First-principles data

compound & symmetry & functional & volume [Å³ per atom] \\
\hline
BaCu$_{3}$LaSb$_{4}$Th & R3m & r2SCAN+rVV10 & 27 \\